Calculated properties

zero-bias MIM junction of FE Hf0.5Zr0.5O2(001) (Pca2_1) with W(110) on both sides, 8 cation planes thick, ordered alloy, bcc W strained to fit the film, abrupt single-domain model, polarization counted from cubic fluorite, with Ti in place of all the outermost cations at its top interface, polarized toward the top interface, at the interface that the polarization points away from | r²SCAN+rVV10 (remark: not checked against measurements) | areal density of O(film)–W(electrode) contacts 18.9 per nm² | length of the shortest contact between oxygen in the film and tungsten in the electrode 2.06 Å | average O–W contact length (O in the film, W in the electrode) 2.18 Å | areal density of Hf(film)–W(electrode) contacts 15.1 per nm² | length of the shortest contact between hafnium in the film and tungsten in the electrode 2.95 Å | average Hf–W contact length (Hf in the film, W in the electrode) 3.52 Å